First-principles data

Task: estimate the BEEF-vdW result for a neutral tellurium interstitial in Ge7S2SeTe4 [Cm, #8] (relative to the pure elements, supercell of 42 atoms) (remark: doubtful: it includes the strain energy of another functional's geometry).
Answer: formation enthalpy 3.5 eV